With ωB97M-V//ωB97X-D3(BJ), we obtain for the fragmentation pathway [WClBr4]⁺ → WClBr3 + [Br]⁺ (gas phase) (remark: not checked against measurements; far from the other functionals) an energy change on dissociation at 0 K of 4.97 eV.

Calculations on the gas-phase dissociation ZrCl4(SMe2)⁺ (in loosely held pieces) → ZrCl4⁺ + Me2S with ωB97M-V//ωB97X-D3(BJ) (remark: not checked against measurements) yield an energy change on dissociation at 0 K of 3.09 eV.

With ωB97M-V//ωB97X-D3(BJ), we obtain for the gas-phase dissociation ZrF(NMe2)⁻ → Zr(NMe2)⁻ + F (remark: not checked against measurements) an energy change on dissociation at 0 K of 6.95 eV.

Calculations on the gas-phase dissociation SiH2=NH⁺ → SiH2 + NH⁺ (parent molecule: silanimine) with ωB97M-V//ωB97X-D3(BJ) (remark: not checked against measurements; a ground state's spin is unsure) yield an energy change on dissociation at 0 K of 8.91 eV.